Simulation summary

rhombohedral NaMoSO [R3m, No. 160] by r²SCAN → theoretical energy band gap 0.0 eV